Calculated properties

CoGeHf2 (P21/m) / AM05 / DOS near EF (about ±0.2 eV): 0.930 states/eV per atom
As3Ca2Pd4Sb (P-4m2) / r2SCAN / DOS near EF (about ±0.2 eV): 0.467 states/eV per atom
BiCa2Sb3Sn4 (Pm), at 4 gigapascals / MGGAC (remark: doubtful) / DOS near EF (about ±0.2 eV): 0.342 states/eV per atom
Zr4C2AsSe (P-6m2) / HSE06 / DOS near EF (about ±0.2 eV): 0.306 states/eV per atom
NbO6Sr2Ti (C2/m) / SOGGA / DOS near EF (about ±0.2 eV): 0.203 states/eV per atom
CoHf3IrSi4 (Cm) / PBEsol / DOS near EF (about ±0.2 eV): 0.523 states/eV per atom
AgRh2 (P-3m1) / r2SCAN / DOS near EF (about ±0.2 eV): 1.118 states/eV per atom / Fermi velocity averaged over the Fermi surface: 3.792 10⁵ m/s
CdCu2Sc3 (P4/mmm) / r2SCAN+SOC / DOS near EF (about ±0.2 eV): 0.636 states/eV per atom
InTi3 (Cmcm) / PBEsol (remark: doubtful: the average over energy may be far from the value at the Fermi level itself, and can even change the other way) / DOS near EF (about ±0.2 eV): 0.992 states/eV per atom
AuBi2Cu2Ni3 (Amm2), lattice fixed to that of Ni3AuCu2Sn2 / r2SCAN / DOS near EF (about ±0.2 eV): 0.496 states/eV per atom
Pt5Rh (P4/mmm), +4.5% (001) biaxial strain, out-of-plane dimension fixed / PBEsol / DOS near EF (about ±0.2 eV): 2.021 states/eV per atom / strain-induced change in total energy: 100.2 meV atom⁻¹ / mean biaxial stress (tension positive): 21.24 GPa
MoW5 (P4/mmm) / SCAN / DOS near EF (about ±0.2 eV): 0.455 states/eV per atom
C2FeY2 (C2/m), biaxial ε∥ = +3%, (001) plane / MS-PBEl (remark: doubtful: the cells may be in different spin or electronic states, so their differences needn't come from the stated change) / DOS near EF (about ±0.2 eV): 0.488 states/eV per atom / spin polarization near EF: 0.26 % / maximum spin magnetic moment on a single atom: 1.013 μB
nickel monogermanide (NiGe) (P63/mmc) / PBEsol / DOS near EF (about ±0.2 eV): 0.476 states/eV per atom / Fermi velocity averaged over the Fermi surface: 6.814 10⁵ m/s / total energy with respect to the P213 structure: -98.39 meV atom⁻¹
Co4Nb3Ta (P4/mmm) / PBEsol / DOS near EF (about ±0.2 eV): 0.965 states/eV per atom / maximum spin magnetic moment on a single atom: 1.418 μB
La4N5Zr (I4/m) / HSE06 / DOS near EF (about ±0.2 eV): 0.159 states/eV per atom
MoNi8V (P4/m) / r2SCAN / DOS near EF (about ±0.2 eV): 1.114 states/eV per atom
Cs3FO4 (I4/mmm), lattice fixed to that of Rb3O4F / r2SCAN / DOS near EF (about ±0.2 eV): 1.107 states/eV per atom
1T-hafnium(IV) telluride (P-3m1) / r2SCAN / DOS near EF (about ±0.2 eV): 0.164 states/eV per atom / Fermi velocity averaged over the Fermi surface: 3.621 10⁵ m/s
BaNiPb3 (I4mm), lattice fixed to that of BaPdPb3 / BEEF-vdW / DOS near EF (about ±0.2 eV): 0.455 states/eV per atom
Sr2HfIrO6 (C2/m) / AM05 / DOS near EF (about ±0.2 eV): 0.531 states/eV per atom / spin polarization near EF: -17.54 % / maximum spin magnetic moment on a single atom: 0.304 μB
P2Rh2Y (P4/nmm), under uniaxial strain of -1% in the [001] direction / LDA / DOS near EF (about ±0.2 eV): 0.524 states/eV per atom
Ag2InSc3 (P4/mmm) / r2SCAN / DOS near EF (about ±0.2 eV): 0.716 states/eV per atom / GH: 36.95 GPa / Young's modulus (Voigt–Reuss–Hill average): 96.58 GPa / elastic tensor component C11: 113.8 GPa / elastic tensor component C12: 64.73 GPa / elastic tensor component C13: 71.90 GPa
W2Zr3 (I4/mmm), lattice fixed to that of Ta3W2 / rMS-RPBEl / DOS near EF (about ±0.2 eV): 1.390 states/eV per atom
Ce5P4S (Immm) / HSE06 / DOS near EF (about ±0.2 eV): 0.188 states/eV per atom / spin polarization near EF: 8.87 % / maximum spin magnetic moment on a single atom: 0.991 μB
TlBiS (C2/m) / LDA / DOS near EF (about ±0.2 eV): 0.382 states/eV per atom
CNTiZr (R3m) / LDA / DOS near EF (about ±0.2 eV): 0.297 states/eV per atom / Fermi velocity averaged over the Fermi surface: 6.660 10⁵ m/s
Au2Ga2Sr (P4/nmm) / PBEsol / DOS near EF (about ±0.2 eV): 0.440 states/eV per atom
Mn4Cu3Al (Immm), at 12 GPa / r2SCAN / DOS near EF (about ±0.2 eV): 0.695 states/eV per atom
Al5Co2Ni2Ru (P4mm) / LDA / DOS near EF (about ±0.2 eV): 0.499 states/eV per atom / spin polarization near EF: 2.24 % / maximum spin magnetic moment on a single atom: 0.176 μB
C2CdSiTi4 (P-6m2), lattice fixed to that of Ti4InSiC2 / PBEsol / DOS near EF (about ±0.2 eV): 0.451 states/eV per atom / GH: 94.91 GPa / Young's modulus (Voigt–Reuss–Hill average): 234.2 GPa / elastic tensor component C11: 290.3 GPa / elastic tensor component C12: 79.55 GPa / elastic tensor component C13: 75.82 GPa
AuF6Ti (Fm-3m) / PBEsol / DOS near EF (about ±0.2 eV): 0.660 states/eV per atom